Calculated properties

formula & symmetry & method & distance to the next valence band [eV] \\
\hline
triclinic C₃H₄LiN₇O & P1̄, No. 2 & r2SCAN+rVV10 & 0.00 \\
Rb3TbHo2Se6 & C2/m & r2SCAN+rVV10 & 0.00 \\
rhombohedral ScFrS₂ & R3̄m, No. 166 & r2SCAN+rVV10 & 0.00 \\
monoclinic ordered Rb₁.₅K₀.₅AgAs & Pm, No. 6 & r2SCAN+rVV10 & 0.19 \\
PrSCl & P21/c & r2SCAN+rVV10 & 0.00 \\
Rb3Tm(BO3)2 & P-3m1 & r²SCAN & 0.24 \\
orthorhombic SnAgRb₂Br₅ & Cmc2₁, No. 36 & r2SCAN+rVV10 & 0.00 \\
triclinic GaAuBrCl₃ & P1, No. 1 & r2SCAN+rVV10 & 0.68 \\
orthorhombic InY₃S₆ & Pnnm, No. 58 & r²SCAN & 0.00 \\
C6H6S5 & P21/c & r2SCAN+rVV10 & 0.00 \\
NaGaCl4 & P212121 & r2SCAN+rVV10 & 0.00 \\
MgNb2O6 & P42/mnm & r²SCAN & 0.26 \\
trigonal zirconium phosphite & P3̄, No. 147 & r2SCAN+rVV10 & 0.21 \\
monoclinic HfLi₂Rb₂O₄ & C2/m, No. 12 & r²SCAN & 0.06 \\
monoclinic NbTl₂RbBr₈ & P2/m, No. 10 & r2SCAN+rVV10 & 0.52 \\
SrY2S4 & Pnma & r²SCAN & 0.02 \\